Computed values

Rb2SiSb2 [Ibam, No. 72] by PBEsol -> calculated electronic band gap 0.6 eV
C14H10N2 [P21/c, No. 14], at 1 GPa by HSE06+D3(BJ) -> calculated electronic band gap 3.3 eV
Rh3Cu2 [R-3m, No. 166] by r²SCAN -> ρ 11.14 g/cm^3, mean nearest-neighbour distance 2.578 Å, unit-cell parameter a 2.663 Å, cell parameter along the c axis 31.72 Å, average distance from the Rh site to its 12 nearest neighbors 2.659 Å
Ba2Ag2ZnO2Te2 [I4/mmm, No. 139] by HSE06 -> calculated minimum direct band gap 0.849 eV
CsTaSb2O8 [C2/m, No. 12], at the lattice parameters of CsTaAs2O8 by HSE06 -> calculated electronic band gap 4.4 eV
CrCo3S4 [P-43m] by rSCAN (remark: doubtful: the average over energy may be far from the value at the Fermi level itself, and can even change the other way) -> mean density of states in a window of roughly ±0.2 eV centred on EF 0.817 states/eV per atom
Ti2Cl3Br3 [Amm2], +3% biaxial strain in the (010) plane by r2SCAN+D3(BJ) -> distance from Br to its farthest first-shell neighbor 2.600 Å, perpendicular strain ε⊥ along the (010) normal -1.298 %
ordered Si0.5Ge0.25Sn0.25 [Pmm2, No. 25] by LDA -> calculated electronic band gap 0.0 eV